Computed values

near-interface N_O with added H in a-SiO₂/a-InGaZnO₄ (model 2), 1.5 angstroms inside the InGaZnO₄ (amorphous) from interface 1 by TASK (remark: one site in one model; the glass itself may hold the carrier; the passivant doesn't stay bonded at the defect; a nearby site is lower; a lower state of another sort isn't counted; includes a wider rearrangement of the stack; an unsure charge correction; its depth differs with its charge; the same calculation in HSE06 missed its lab check) → transition level above valence band of amorphous InGaZnO4 (+6/+5) 0.97 eV, transition level above valence band of amorphous InGaZnO4 (+6/0) 0.67 eV
interstitial O near the interface of amorphous Al2O3 on amorphous InGaZnO4, 6.0 Å into the amorphous InGaZnO4 from interface 2, bonded to 2 O at charge +2, bonded to 1 Ga + 3 In + 1 Zn at charge -2 by TASK (remark: one site in one model; the glass itself may hold the carrier; includes a wider rearrangement of the stack; the defect moves or rebonds away from this site; not converged with the cell's size; the same calculation in HSE06 missed its lab check) → transition level above valence band of amorphous InGaZnO4 (+2/0) 0.02 eV, transition level above valence band of amorphous InGaZnO4 (0/-2) 0.81 eV